Within PBEsol, Al2Ni (space group Immm) is found to have a unit cell dimension a of 3.108 Å, a cell length b of 3.181 Å, a lattice parameter c of 7.973 Å, a density of 4.747 g/cm3, an average distance from each atom to its closest neighbor of 2.527 Å and a minimum atomic pair distance r_min of 2.513 Å.

L21 AlCu2Hf was studied in GAM, where its electronic DOS in a window of about ±0.4 eV centered on the Fermi energy equals 0.311 states/eV per atom.

A (100) film of ZnCo2Sc2 (thickness ≈ 10 Å, indices referred to the ordered cell, Mn substituted for the outermost Co) was studied in PBEsol, where its average distance from each atom to its closest neighbor equals 2.474 Å, its vertical distance between the top and bottom atoms equals 8.068 Å and its distance from a substituted site to the nearest host atom in the film equals 2.491 Å.

Within r2SCAN, Sn2Ag3Cu3Sb2 (space group Pm) is found to have a calculated bandgap of 0.00 eV.

Within SevenNet-0+D3(BJ) (machine-learned potential), the neutral Cs self-interstitial (Cs_i) in Cs2As3 (space group Fmmm) (Cs-rich case, periodic cell with 30 atoms) is found to have a ΔE_f of -0.47 eV.

Within r2SCAN+SOC, Al2Hf3(100) surface (space group P42/mnm) (3.7 Å thick layer) is found to have an electronic DOS in a window of about ±0.2 eV centered on the Fermi energy of 1.154 states/eV per atom.

In2MgP2(10-10) surface (space group P63/mmc) (10.2 Å thick layer) was studied in r2SCAN, where its surface formation energy equals 1.21 J/m².

Within optB88-vdW, Cu4Ca2SiGe(10-10) surface (space group P-3m1) (3.5 Å thick layer) (remark: doubtful) is found to have an E_vac − E_F of 3.66 eV.

Neutral interstitial H (H_i) in TiCs2P2 (space group Ibam) (pure-element reservoirs, 30-atom supercell) was studied in HSE06 (remark: doubtful: it includes the strain energy of another functional's geometry), where its ΔE_f equals 0.39 eV.

Within WC, a (110) film of PdCu4Zn5 (about 8 Å thick, with Al for the outermost Zn) is found to have an E_vac − E_F of 4.70 eV.

A Nb substitutional on Ge (Nb_Ge) in alpha-germanium telluride (1/27 substitution) was studied in PBEsol, where its calculated E_LUMO − E_HOMO equals 0.139 eV.

Within HSE06, LaSc2Ga4 (space group Immm) is found to have a calculated bandgap of 0.00 eV.

GaZn3Pt4 (space group Fmmm) was studied in r2SCAN+D3(BJ), where its calculated bandgap equals 0.00 eV.

Within LDA, OsHCl6 (space group C2/m) is found to have a maximum local spin moment of 0.001 μ_B.

Within optB86b-vdW, substitutional Ge (Ge_Al) (site 1 of 2) in aluminum (space group P4132) (1/40 substitution) (remark: doubtful) is found to have an electronic DOS in a window of about ±0.4 eV centered on the Fermi energy of 0.387 states/eV per atom.

NiRhP(10-10) surface (space group P-62m) (15.3 Å thick layer) was studied in r2SCAN, where its surface formation energy equals 1.65 J/m².